Calculated properties

| Formula | Space group | System | Theory | Remark | Result | measured |
|---|---|---|---|---|---|---|
| K2P3 | Fddd | - | LAK | - | density 1.99 g/cm³; energy above competing phases -43 meV/atom | - |
| Ba2TaO3(BO3) | Cmcm | - | r2SCAN meta-GGA | - | density 6.08 g/cm³; energy above competing phases 75 meV/atom; cohesive energy 6.62 eV/atom | - |
| CsLa2Br5 | I4/mcm | - | HSE06+D3 | - | volume 31.5 Å³/atom | - |
| Ti2MnFeCo4 | P4mm | - | r2SCAN meta-GGA | - | largest atomic moment 3.47 μB; magnetisation 1.27 T; size of the spin polarisation at Fermi level 65 %; lead of parallel spins over the best other order 11 meV per magnetic atom | - |
| UWCN | Pnma | no spin | r2SCAN meta-GGA | - | formation energy -0.76 eV/atom | - |
| Cs2LiCl3 | Cmcm | - | r2SCAN+rVV10 | - | net magnetic moment 0.00 μB/atom | - |
| SbSeBr | Pnma | - | HSEsol | - | formation energy -0.47 eV/atom | - |
| RaFeO3 | R-3m | - | r2SCAN+U | the magnetic order is undecided | net magnetic moment 0.40 μB/atom | - |
| LiMnWCl6 | C2 | - | r2SCAN+U | the magnetic order is undecided | net magnetic moment 0.22 μB/atom | - |
| Hf4Cu2Al | Cmmm | - | r2SCAN meta-GGA | - | density 11.59 g/cm³; cohesive energy 5.45 eV/atom; states at Fermi level 0.90 per eV per atom | - |
| Cs4CoO3 | Imm2 | - | r2SCAN meta-GGA | - | largest atomic moment 2.57 μB; magnetisation 0.00 T; lead of parallel spins over the best other order -51 meV per magnetic atom | - |
| LaRh3 | Pm-3m | - | DFT (PBE) | - | formation energy -0.32 eV/atom | - |
| LiFeMoO4 | Imma | - | r2SCAN+U | - | density 4.89 g/cm³; energy above competing phases 54 meV/atom | - |
| NaCuMn2F8 | P2 | - | r2SCAN meta-GGA | - | largest atomic moment 4.06 μB; magnetisation 0.64 T; lead of parallel spins over the best other order -58 meV per magnetic atom | - |
| FeOsO4 | P21/c | - | r2SCAN+U | - | volume 10.7 Å³/atom | - |
| tetragonal NaAlH4 | - | - | HSE06 hybrid DFT | - | formation energy -0.17 eV/atom | formation enthalpy = -27 kcal/mol (298 K, crystalline) |
| La3AlO | Pm-3m | - | r2SCAN meta-GGA | - | formation energy -1.46 eV/atom | - |
| Li2GdPb6 | F-43m | - | r2SCAN meta-GGA | - | density 9.35 g/cm³; energy above competing phases 135 meV/atom; cohesive energy 2.85 eV/atom; states at Fermi level 0.44 per eV per atom | - |
| Cs2LiAlCl6 | Fm-3m | - | r2SCAN+rVV10 | - | formation energy -2.17 eV/atom | - |
| Be3SiB2 | Pn-3m | - | DFT (PBE) | - | shear modulus 174 GPa; Young's modulus 385 GPa | - |
| K2SeBr6 | P4/mnc | - | r2SCAN+rVV10 | - | formation energy -1.01 eV/atom | - |
| Rb2CuTi2F12 | C2/m | - | r2SCAN+U | - | volume 16.1 Å³/atom | - |
| Zn2TeCl2 | I-4m2 | - | r2SCAN+D4 | - | formation energy -0.99 eV/atom | - |
| Li5Ni3N3 | P-62m | - | the RPA on formation and cohesion (on PBEsol's orbitals) | - | formation energy by the RPA -0.32 eV per atom | - |